Simulation summary

r2SCAN+rVV10 run on Cu3VTe3Se (space group R3m) finished: CBM effective mass = 2.05 m₀
r2SCAN run on G-phase Al16Co7Hf6(110) finished: surface formation energy = 2.06 J/m²
the study of a defect (r2SCAN, against HSE06's band edges) run on zinc blende boron phosphide (space group F-43m), substitutional Be on the B site (BeB) finished: E_form (mid-gap Fermi level, growth conditions favoring the defect) = 0.82 eV
PBE0 run on Ba16Hf7MoO32 (space group P4/mmm) finished: volumetric mass density = 7.26 g/cc, E_hull (compound itself excluded from the hull) = 0 meV atom⁻¹
r2SCAN run on Gd3FeO6 (space group Cmc21) finished: volume = 13.9 Å³/atom
r2SCAN+rVV10 run on α-tungsten trioxide (space group P4/nmm) finished: volumetric mass density = 6.96 g/cc, E_hull (compound itself excluded from the hull) = 18 meV atom⁻¹, cohesive energy = 6.55 eV per atom; vs lab value: WO3 (P21/c): density = 7.16 g/cm³, cohesive energy = 2439.8 kJ/mol (atomisation enthalpy at 298 K)
r2SCAN run on Zr16AlBi15O56 (space group R-3m) finished: volumetric mass density = 7.31 g/cc, cohesive energy = 5.87 eV per atom
r2SCAN run on Ta2C (tantalum hemicarbide) (space group R-3m), (0001) surface plane finished: surface formation energy = 2.52 J/m²
r2SCAN run on Ni4Cu4Zn (space group I4/mmm) finished: magnetic moment per atom = 0.00 Bohr magnetons per atom
r2SCAN run on MnNbSi(10-11) (space group P-62m) finished: surface formation energy = 2.53 J/m²
r2SCAN run on MoLa2N3 (space group Immm), neutral N vacancy (VN) finished: ΔM_tot per vacancy = 1.6 μB
r2SCAN+rVV10 run on RbBaPO4 (rubidium barium phosphate) (space group Pnma) finished: volumetric mass density = 4.76 g/cc, E_hull (compound itself excluded from the hull) = -36 meV atom⁻¹, cohesive energy = 5.52 eV per atom
r2SCAN run on rock salt holmium monotelluride(100) (space group Fm-3m) finished: work function = 3.23 eV
r2SCAN run on Ga8Pd16VZr7 (space group Fm-3m), spin-unpolarized finished: volume = 16.2 Å³/atom
r2SCAN+rVV10 run on Bi2InRb3(110) (space group Ibam) finished: surface formation energy = 0.28 J/m²
r2SCAN run on AlPtZr4(111) (space group I422) finished: surface formation energy = 1.85 J/m²